First-principles data

Formula, System, Method, Remark, Bader charge of Cu (ground state) [e], "Bader charge of Cu (with the core hole, counting its charge) [e]"
pristine Cu(111), "surface Cu atom (bonded to H and 9 Cu; level with the adsorbate-free surface's top heavy atom; one of 2 alike) beside reacted H2 (split into 2 × H (on Cu)), coverage 1.14 per nm²", r²SCAN on r²SCAN+rVV10 geometries, other products may be lower, 0.06, 0.54